First-principles data

According to WC, hcp Co has a net magnetic moment μ of 1.5 Bohr magnetons per atom. In experiments on Co (P63/mmc), the saturation moment per atom is 1.7 μB (bulk).
According to TPSS, a sheet of WTe2 (two layers, parallel, Te over a hollow) (remark: doubtful) has a VBM depth below vacuum of 4.7 eV.
At the PBE+D3(BJ) level, a sheet of Cd2PCl (two layers, turned 180°, Cd over Cl) (remark: doubtful) shows an electron work function of 4.5 eV.
At the DFT-PBE level, Cd2O8SSe (Amm2) (1 + 1 superlattice) shows a ΔEf of -1.1 eV/atom.
At the DFT (LDA) level, a sheet of GeGaSbTe4 (two layers, parallel, Te over Sb) (remark: doubtful) shows a density of states within about 0.2 eV of the Fermi energy of 0.670 states/eV per atom.
At the r2SCAN+D3(BJ) level, MoNbS4 (Cm) shows a density of states within about 0.4 eV of the Fermi energy of 0.485 states/eV per atom.
According to DFT-PBEsol, ordered Cd0.5Mg0.5Te (I-42d) has a calculated E_gap of 1.5 eV.
According to DFT-HSE06, a two-dimensional (2D) nanosheet of BN (two layers, parallel, N over B) (remark: doubtful: the step to a band edge, which was taken from another method's bands, may not hold here) has a calculated minimum vertical band gap of 5.923 eV.
According to DFT-PBE, ordered GaSb0.75As0.25 (Cm) has a lattice parameter a of 16.00 Å, a unit-cell edge length b of 4.309 Å, a lattice parameter c of 7.441 Å, a ρ of 5.257 g/cm^3, an average distance from each atom to its closest neighbor of 2.597 Å and a conventional unit-cell parameter β of 117.7 deg.
At the HSE03 level, a two-dimensional (2D) nanosheet of CdCl2 (two layers, turned 180°, Cl over Cl) shows a calculated E_gap of 5.0 eV.
At the DFT-r2SCAN level, Co2FeSi (Fm-3m) (remark: doubtful) shows a density of states within about 0.4 eV of the Fermi energy of 0.257 states/eV per atom and a degree of spin polarisation around EF of 15.79 %.
According to DFT-PBEsol, ordered Ba0.5Sr0.5O2 (C2/m) (2 + 2 superlattice) has a ΔEf of -1.9 eV/atom.
At the PBEsol+D3(BJ) level, AlGaP2 (P-4m2) (3 + 3 superlattice) shows an electron band mass of 0.35 mₑ.
According to rVV10, Al2As2GaSb2Ti (Pmm2) (4 + 4 superlattice) has a net magnetic moment μ of 0.1 Bohr magnetons per atom.
According to DFT-PBEsol, In2Al2P2BiSb (Pm) (3 + 3 superlattice) has a density of states within about 0.4 eV of the Fermi energy of 0.187 states/eV per atom.
At the SCAN level, Bi4O4STe (P4/nmm) (2 + 2 superlattice) shows a density of states within about 0.4 eV of the Fermi energy of 0.046 states/eV per atom.